When (111) cleavage with Bi replacing Ir atoms at the fracture plane in cubic Ir (Fm-3m, cubic) (Bi coverage 3.91 atoms nm⁻² or 1 per 4 primitive 1×1 cells, no net cell charge, cleavage through a 2.22 Å interlayer gap, Bi on the relaxed free surface after separation) is calculated with r2SCAN meta-GGA, the Bi Bader charge is 0.67 e, the closest Bi-Ir contact is 2.835 Å and the signed perpendicular distance Δz of Bi above the outermost atom of the host is 1.16 Å.

When a Bi-for-In substitution (Bi_In) in zinc blende InP (charge +2, atom: Bi with 4 P at 2.62 Å, part of the defect) is calculated with r2SCAN meta-GGA, the ground-state Bader charge of Bi is 0.78 e.

We ran r2SCAN meta-GGA on Bi diffusing by the vacancy mechanism in tetragonal TiTaN2 (I4_1/amd, tetragonal) (ordered-alloy cell, substitutional defect at N as a complex with a N monovacancy) and found that its net Bader charge of the Bi atom in the transition state is -0.82 e, its μ(Bi) at the transition state is 0 μ_B, its relaxation volume ΔV_rel at the transition state is 28.7 Å³, its shortest Bi–Ti separation in the transition-state geometry is 2.45 Å, its shortest Bi–Ta separation in the transition-state geometry is 2.53 Å and its shortest Bi–N separation in the transition-state geometry is 2.57 Å.

We ran r2SCAN meta-GGA on Bi on W's site in amorphous W4N (mean over sites) (remark: a learned potential made the glass) and found that its q_Bader(Bi) is -0.26 e, its Bader volume of Bi is 20.6 Å³, its μ(Bi) is 0 μ_B and its nearest-neighbor distance of Bi is 2.66 Å.

We ran r2SCAN meta-GGA on interstitial Bi in a-SiN:H with 20 at.% H (charge state q = -1, lowest-energy site per supercell, averaged over supercells) (remark: the glass is a bond-switching model; the guest binds to a flaw of the glass in some cells) and found that its q_Bader(Bi) is -0.13 e and its net magnetic moment (spin) is 0.5 μ_B.